{"compound": "gaseous ReS", "system": "name: rhenium monosulfide", "method": "B2GP-PLYP-D3(BJ)//ωB97X-D3(BJ)", "remark": "not checked against measurements; includes a large, rough spin-orbit shift; a ground state's spin is unsure", "vertical electron affinity EA_v [eV]": 2.07, "electron affinity (adiabatic) [eV]": 2.07}
{"compound": "gaseous TiCl3(OiPr)", "system": "name: trichloro(isopropoxo)titanium", "method": "B2GP-PLYP-D3(BJ)//ωB97X-D3(BJ)", "remark": "not checked against measurements", "vertical electron affinity EA_v [eV]": 1.26, "electron affinity (adiabatic) [eV]": 1.94, "anion vertical detachment energy [eV]": 2.46}
{"compound": "gaseous Ta(NEt2)", "system": "name: (diethylamido)tantalum", "method": "PBE0-D3(BJ)//ωB97X-D3(BJ)", "remark": "not checked against measurements", "vertical electron affinity EA_v [eV]": 0.21, "electron affinity (adiabatic) [eV]": 0.28, "anion vertical detachment energy [eV]": 0.36}
{"compound": "gaseous MoCp(CO)2(NO)", "system": "name: dicarbonyl(cyclopentadienyl)(nitrosyl)molybdenum", "method": "B2GP-PLYP-D3(BJ)//ωB97X-D3(BJ)", "remark": "not checked against measurements", "vertical electron affinity EA_v [eV]": -0.23}